Computed values

WF₄ + O⁻ channel of DEA to gaseous WOF₄; r2SCAN-D4//ωB97X-D3(BJ) (remark: not checked against measurements); thermodynamic threshold energy at 0 K: 6.03 eV